{"compound": "(001)-oriented RuNiGe₂ surface", "space_group": "P2₁", "system": "9.5 Å film", "method": "DFT (PBEsol)", "average DOS within approximately ±0.2 eV of the Fermi level [states/eV per atom]": 0.601}
{"compound": "hcp Ni", "space_group": "P63/mmc", "system": "(0001) surface, 4.0 Å film", "method": "DFT (r2SCAN)", "remark": "doubtful: the cells may be in different spin or electronic states, so their differences needn't come from the stated change", "average DOS within approximately ±0.2 eV of the Fermi level [states/eV per atom]": 1.211, "spin polarization near the Fermi level [%]": -75.58, "maximum spin magnetic moment on a single atom [μB]": 0.749}
{"compound": "(001)-oriented CrB-type nickel monoboride surface", "system": "7.4 Å film", "method": "DFT (PBE)", "average DOS within approximately ±0.2 eV of the Fermi level [states/eV per atom]": 0.336}
{"compound": "(010)-oriented Fe₃Co₂Ni surface", "space_group": "Cmmm", "system": "17.5 Å film", "method": "DFT (PBE)", "average DOS within approximately ±0.2 eV of the Fermi level [states/eV per atom]": 0.980, "spin polarization near the Fermi level [%]": -71.79, "maximum spin magnetic moment on a single atom [μB]": 2.932}
{"compound": "(100)-oriented ordered Hf₀.₂₅Zr₀.₂₅Ti₀.₅N surface", "space_group": "I4/mmm", "system": "6.6 Å film", "method": "DFT (PBEsol)", "average DOS within approximately ±0.2 eV of the Fermi level [states/eV per atom]": 0.430}
{"compound": "(010)-oriented Ca₂ZnSn surface", "space_group": "Amm2", "system": "4.4 Å film", "method": "DFT-LDA", "remark": "doubtful", "average DOS within approximately ±0.2 eV of the Fermi level [states/eV per atom]": 0.230}
{"compound": "hcp ruthenium metal", "space_group": "P6₃/mmc", "method": "AM05", "average DOS within approximately ±0.2 eV of the Fermi level [states/eV per atom]": 0.783}
{"compound": "C49 titanium disilicide", "method": "revPBE", "average DOS within approximately ±0.2 eV of the Fermi level [states/eV per atom]": 0.264}